Computed values

DD-r2SCAN run on GaP, palladium substituting for gallium (Pd_Ga), net spin 1 μB at charge -2 and 0 μB at charge -3 (remark: such values missed their lab check) finished: reorganization energy in charge state -2, from the optimized geometry of charge state -3 = 0.17 eV, electron–phonon coupling strength (Huang–Rhys factor) in charge state -2, from the geometry of charge state -3 = 9.3, effective phonon energy ħΩ in charge state -2, along the -2/-3 configuration coordinate = 17 meV, reorganization energy in charge state -3, from the optimized geometry of charge state -2 = 0.16 eV, electron–phonon coupling strength (Huang–Rhys factor) in charge state -3, from the geometry of charge state -2 = 8.8, effective phonon energy ħΩ in charge state -3, along the -2/-3 configuration coordinate = 17 meV
r2SCAN meta-GGA run on m-HfO2, hydrogen–magnesium complex (H_i–Mg_Hf), net spin 0 μB at charge +1 and 1 μB at charge 0 (remark: one charge is never the lowest (negative U); from an extrapolated curve; such values missed their lab check) finished: reorganization energy in charge state +1, from the optimized geometry of charge state 0 = 2.55 eV
r2SCAN meta-GGA run on α-Al2O3 (space group R-3c, No. 167), nickel substituting for aluminum (Ni_Al), net spin 2 μB at charge -1 and 1 μB at charge -2 (remark: such values missed their lab check) finished: reorganization energy in charge state -1, from the optimized geometry of charge state -2 = 1.56 eV, electron–phonon coupling strength (Huang–Rhys factor) in charge state -1, from the geometry of charge state -2 = 32, effective phonon energy ħΩ in charge state -1, along the -1/-2 configuration coordinate = 42 meV, effective phonon energy ħΩ in charge state -2, along the -1/-2 configuration coordinate = 34 meV, photoluminescence linewidth at 0 K for recombination of a valence-band hole with the defect in charge state -2 = 0.68 eV
r2SCAN meta-GGA run on 4H-SiC (space group P63mc), N on C's site next to a vacancy of Si, on the hexagonal site of C and the quasi-cubic site of Si, net spin 1 μB at charge -2 and 0 μB at charge -3 (remark: such values missed their lab check) finished: reorganization energy in charge state -2, from the optimized geometry of charge state -3 = 0.30 eV, electron–phonon coupling strength (Huang–Rhys factor) in charge state -2, from the geometry of charge state -3 = 4.1, effective phonon energy ħΩ in charge state -2, along the -2/-3 configuration coordinate = 64 meV, reorganization energy in charge state -3, from the optimized geometry of charge state -2 = 0.35 eV, electron–phonon coupling strength (Huang–Rhys factor) in charge state -3, from the geometry of charge state -2 = 4.5, effective phonon energy ħΩ in charge state -3, along the -2/-3 configuration coordinate = 70 meV
HSE06 hybrid DFT run on ZnO, tellurium substituting for oxygen (Te_O), net spin 0 μB at charge +4 and 1 μB at charge +3, in a metastable form at charge +3 (remark: the same atoms are lower as another defect; a lower electronic state was found; one charge is never the lowest (negative U); an unsure charge correction; such values missed their lab check) finished: reorganization energy in charge state +4, from the optimized geometry of charge state +3 = 1.81 eV, reorganization energy in charge state +3, from the optimized geometry of charge state +4 = 1.25 eV
HSE06 hybrid DFT run on monoclinic Ga2O3, vacancy–hafnium complex (v_Ga–Hf_Ga), on the Ga site with 4 O neighbours at a mean 1.84 Å and the Ga site with 4 O neighbours at a mean 1.84 Å, net spin 2 μB at charge +2 and 1 μB at charge +1 (remark: one charge is never the lowest (negative U); the pair isn't bound at some charges; such values missed their lab check) finished: reorganization energy in charge state +2, from the optimized geometry of charge state +1 = 1.45 eV, reorganization energy in charge state +1, from the optimized geometry of charge state +2 = 2.55 eV
DD-r2SCAN run on InGaZnO4 (space group P2/m), Mg on Zn's site next to a vacancy of In, with its cations ordered, on the In site with 6 O neighbours at a mean 2.19 Å, net spin 1 μB at charge 0 and 2 μB at charge -1, in a metastable form at charge 0 (remark: the same atoms are lower as another defect; may be a broken-symmetry spin state; the pair isn't bound at some charges; from an extrapolated curve; such values missed their lab check) finished: reorganization energy in charge state 0, from the optimized geometry of charge state -1 = 0.79 eV, electron–phonon coupling strength (Huang–Rhys factor) in charge state 0, from the geometry of charge state -1 = 30
HSE06 hybrid DFT run on cubic Y2O3, hafnium substituting for yttrium (Hf_Y), on the Y site with 6 O neighbours at a mean 2.28 Å, net spin 0 μB at charge +1 and 1 μB at charge 0, in a metastable form at charge +1 (remark: such values missed their lab check) finished: reorganization energy in charge state +1, from the optimized geometry of charge state 0 = 1.33 eV, electron–phonon coupling strength (Huang–Rhys factor) in charge state +1, from the geometry of charge state 0 = 35, effective phonon energy ħΩ in charge state +1, along the +1/0 configuration coordinate = 33 meV, effective phonon energy ħΩ in charge state 0, along the +1/0 configuration coordinate = 32 meV
HSE06 hybrid DFT run on 2H-WSe2, tungsten vacancy defect (v_W), net spin 2 μB at charge -2 and 1 μB at charge -3 (remark: the spin is unsure; an unsure charge correction; such values missed their lab check) finished: reorganization energy in charge state -2, from the optimized geometry of charge state -3 = 0.08 eV, electron–phonon coupling strength (Huang–Rhys factor) in charge state -2, from the geometry of charge state -3 = 6.8, effective phonon energy ħΩ in charge state -2, along the -2/-3 configuration coordinate = 11 meV, reorganization energy in charge state -3, from the optimized geometry of charge state -2 = 0.04 eV, electron–phonon coupling strength (Huang–Rhys factor) in charge state -3, from the geometry of charge state -2 = 3.8, effective phonon energy ħΩ in charge state -3, along the -2/-3 configuration coordinate = 10 meV
HSE06 hybrid DFT run on low quartz (SiO2), vacancy–zirconium complex (v_Si–Zr_Si), net spin 1 μB at charge -1 and 0 μB at charge -2 (remark: the same atoms are lower as another defect; it has rearranged away from the named sites; such values missed their lab check) finished: reorganization energy in charge state -1, from the optimized geometry of charge state -2 = 1.64 eV, electron–phonon coupling strength (Huang–Rhys factor) in charge state -1, from the geometry of charge state -2 = 44, effective phonon energy ħΩ in charge state -1, along the -1/-2 configuration coordinate = 32 meV, reorganization energy in charge state -2, from the optimized geometry of charge state -1 = 1.76 eV, electron–phonon coupling strength (Huang–Rhys factor) in charge state -2, from the geometry of charge state -1 = 42, effective phonon energy ħΩ in charge state -2, along the -1/-2 configuration coordinate = 36 meV
r2SCAN meta-GGA run on hexagonal La2O3 (space group P-3m1), Ni on La's site, net spin 2 μB at charge -1 and 1 μB at charge -2, in a metastable form at charge -2 (remark: it has rearranged away from the named sites; such values missed their lab check) finished: reorganization energy in charge state -1, from the optimized geometry of charge state -2 = 1.23 eV, reorganization energy in charge state -2, from the optimized geometry of charge state -1 = 1.43 eV
HISS run on anatase TiO2, germanium substituting for titanium (Ge_Ti), net spin 1 μB at charge +1 and 0 μB at charge 0 (remark: from an extrapolated curve; such values missed their lab check) finished: reorganization energy in charge state +1, from the optimized geometry of charge state 0 = 1.55 eV, electron–phonon coupling strength (Huang–Rhys factor) in charge state +1, from the geometry of charge state 0 = 34
HISS run on wurtzite AlN (space group P63mc), Mg on Al's site next to interstitial H, net spin 1 μB at charge -1 and 0 μB at charge -2 (remark: one charge is never the lowest (negative U); the pair isn't bound at some charges; such values missed their lab check) finished: reorganization energy in charge state -1, from the optimized geometry of charge state -2 = 1.39 eV, electron–phonon coupling strength (Huang–Rhys factor) in charge state -1, from the geometry of charge state -2 = 20, effective phonon energy ħΩ in charge state -1, along the -1/-2 configuration coordinate = 66 meV, reorganization energy in charge state -2, from the optimized geometry of charge state -1 = 1.70 eV, electron–phonon coupling strength (Huang–Rhys factor) in charge state -2, from the geometry of charge state -1 = 21, effective phonon energy ħΩ in charge state -2, along the -1/-2 configuration coordinate = 76 meV
HSE06 hybrid DFT run on ordered Hf0.5Zr0.5O2 (space group Pc, No. 7), iron substituting for hafnium (Fe_Hf), net spin 5 μB at charge +1 and 6 μB at charge 0 (remark: the same atoms are lower as another defect; the spin is unsure; such values missed their lab check) finished: reorganization energy in charge state +1, from the optimized geometry of charge state 0 = 0.92 eV, electron–phonon coupling strength (Huang–Rhys factor) in charge state +1, from the geometry of charge state 0 = 24, effective phonon energy ħΩ in charge state +1, along the +1/0 configuration coordinate = 31 meV, reorganization energy in charge state 0, from the optimized geometry of charge state +1 = 1.32 eV, electron–phonon coupling strength (Huang–Rhys factor) in charge state 0, from the geometry of charge state +1 = 37, effective phonon energy ħΩ in charge state 0, along the +1/0 configuration coordinate = 31 meV
HISS run on MgO, oxygen self-interstitial (O_i), net spin 0 μB at charge 0 and 1 μB at charge -1 (remark: a lower electronic state was found; one charge is never the lowest (negative U); from an extrapolated curve; such values missed their lab check) finished: reorganization energy in charge state -1, from the optimized geometry of charge state 0 = 4.53 eV, electron–phonon coupling strength (Huang–Rhys factor) in charge state -1, from the geometry of charge state 0 = 58
HISS run on h-BN (space group P63/mmc), Mg on B's site, net spin 2 μB at charge +1 and 1 μB at charge 0 (remark: it has rearranged away from the named sites; such values missed their lab check) finished: reorganization energy in charge state +1, from the optimized geometry of charge state 0 = 0.63 eV, electron–phonon coupling strength (Huang–Rhys factor) in charge state +1, from the geometry of charge state 0 = 12, effective phonon energy ħΩ in charge state +1, along the +1/0 configuration coordinate = 47 meV, reorganization energy in charge state 0, from the optimized geometry of charge state +1 = 0.73 eV, electron–phonon coupling strength (Huang–Rhys factor) in charge state 0, from the geometry of charge state +1 = 12, effective phonon energy ħΩ in charge state 0, along the +1/0 configuration coordinate = 55 meV
HISS run on C (space group Fd-3m), Re on C's site, net spin 1 μB at charge 0 and 0 μB at charge -1 (remark: such values missed their lab check) finished: reorganization energy in charge state 0, from the optimized geometry of charge state -1 = 0.03 eV, electron–phonon coupling strength (Huang–Rhys factor) in charge state 0, from the geometry of charge state -1 = 0.34, effective phonon energy ħΩ in charge state 0, along the 0/-1 configuration coordinate = 87 meV, reorganization energy in charge state -1, from the optimized geometry of charge state 0 = 0.03 eV, electron–phonon coupling strength (Huang–Rhys factor) in charge state -1, from the geometry of charge state 0 = 0.34, effective phonon energy ħΩ in charge state -1, along the 0/-1 configuration coordinate = 90 meV
DD-r2SCAN run on monoclinic ZrO2 (space group P21/c), As on O's site, on the O site with 3 Zr neighbours at a mean 2.09 Å, net spin 0 μB at charge +5 and 1 μB at charge +4, in a metastable form at charge +4 (remark: it has rearranged away from the named sites; one charge is never the lowest (negative U); such values missed their lab check) finished: reorganization energy in charge state +5, from the optimized geometry of charge state +4 = 1.12 eV, electron–phonon coupling strength (Huang–Rhys factor) in charge state +5, from the geometry of charge state +4 = 28, effective phonon energy ħΩ in charge state +5, along the +5/+4 configuration coordinate = 34 meV, reorganization energy in charge state +4, from the optimized geometry of charge state +5 = 0.97 eV, electron–phonon coupling strength (Huang–Rhys factor) in charge state +4, from the geometry of charge state +5 = 27, effective phonon energy ħΩ in charge state +4, along the +5/+4 configuration coordinate = 29 meV
HISS run on GaN, cadmium–calcium complex (Cd_Ga–Ca_Ga), net spin 0 μB at charge 0 and 1 μB at charge -1 (remark: the spin is unsure; may be a broken-symmetry spin state; such values missed their lab check) finished: reorganization energy in charge state 0, from the optimized geometry of charge state -1 = 0.68 eV, electron–phonon coupling strength (Huang–Rhys factor) in charge state 0, from the geometry of charge state -1 = 18, effective phonon energy ħΩ in charge state 0, along the 0/-1 configuration coordinate = 32 meV, reorganization energy in charge state -1, from the optimized geometry of charge state 0 = 0.76 eV, electron–phonon coupling strength (Huang–Rhys factor) in charge state -1, from the geometry of charge state 0 = 19, effective phonon energy ħΩ in charge state -1, along the 0/-1 configuration coordinate = 35 meV
HISS run on Ge, indium–gallium complex (In_Ge–Ga_Ge), net spin 1 μB at charge -1 and 0 μB at charge -2 (remark: the pair isn't bound at some charges; such values missed their lab check) finished: reorganization energy in charge state -1, from the optimized geometry of charge state -2 = 0.17 eV, electron–phonon coupling strength (Huang–Rhys factor) in charge state -1, from the geometry of charge state -2 = 10, effective phonon energy ħΩ in charge state -1, along the -1/-2 configuration coordinate = 17 meV, reorganization energy in charge state -2, from the optimized geometry of charge state -1 = 0.20 eV, electron–phonon coupling strength (Huang–Rhys factor) in charge state -2, from the geometry of charge state -1 = 10, effective phonon energy ħΩ in charge state -2, along the -1/-2 configuration coordinate = 20 meV
DD-r2SCAN run on zinc-blende InP (space group F-43m), Ag on In's site, net spin 1 μB at charge -1 and 0 μB at charge -2 (remark: such values missed their lab check) finished: reorganization energy in charge state -1, from the optimized geometry of charge state -2 = 0.12 eV, electron–phonon coupling strength (Huang–Rhys factor) in charge state -1, from the geometry of charge state -2 = 7.9, effective phonon energy ħΩ in charge state -1, along the -1/-2 configuration coordinate = 12 meV, reorganization energy in charge state -2, from the optimized geometry of charge state -1 = 0.13 eV, electron–phonon coupling strength (Huang–Rhys factor) in charge state -2, from the geometry of charge state -1 = 8.4, effective phonon energy ħΩ in charge state -2, along the -1/-2 configuration coordinate = 13 meV
HISS run on rhombohedral perovskite LaAlO3, vanadium substituting for aluminum, net spin 0 μB at charge +2 and 1 μB at charge +1 (remark: such values missed their lab check) finished: reorganization energy in charge state +2, from the optimized geometry of charge state +1 = 1.00 eV, electron–phonon coupling strength (Huang–Rhys factor) in charge state +2, from the geometry of charge state +1 = 19, effective phonon energy ħΩ in charge state +2, along the +2/+1 configuration coordinate = 46 meV, reorganization energy in charge state +1, from the optimized geometry of charge state +2 = 1.04 eV, electron–phonon coupling strength (Huang–Rhys factor) in charge state +1, from the geometry of charge state +2 = 19, effective phonon energy ħΩ in charge state +1, along the +2/+1 configuration coordinate = 47 meV
HISS run on ZnTe, tin substituting for zinc (Sn_Zn), net spin 0 μB at charge +2 and 1 μB at charge +1 (remark: such values missed their lab check) finished: reorganization energy in charge state +2, from the optimized geometry of charge state +1 = 0.36 eV, electron–phonon coupling strength (Huang–Rhys factor) in charge state +2, from the geometry of charge state +1 = 21, effective phonon energy ħΩ in charge state +2, along the +2/+1 configuration coordinate = 16 meV, reorganization energy in charge state +1, from the optimized geometry of charge state +2 = 0.38 eV, electron–phonon coupling strength (Huang–Rhys factor) in charge state +1, from the geometry of charge state +2 = 24, effective phonon energy ħΩ in charge state +1, along the +2/+1 configuration coordinate = 15 meV
r2SCAN meta-GGA run on tetragonal SrTiO3, gold substituting for titanium (Au_Ti), net spin 0 μB at charge +1 and 1 μB at charge 0 (remark: one charge is never the lowest (negative U); depends on the cell's size; may include a distortion of the host itself; such values missed their lab check) finished: reorganization energy in charge state +1, from the optimized geometry of charge state 0 = 1.16 eV, electron–phonon coupling strength (Huang–Rhys factor) in charge state +1, from the geometry of charge state 0 = 56, effective phonon energy ħΩ in charge state +1, along the +1/0 configuration coordinate = 16 meV, reorganization energy in charge state 0, from the optimized geometry of charge state +1 = 1.11 eV, electron–phonon coupling strength (Huang–Rhys factor) in charge state 0, from the geometry of charge state +1 = 50, effective phonon energy ħΩ in charge state 0, along the +1/0 configuration coordinate = 17 meV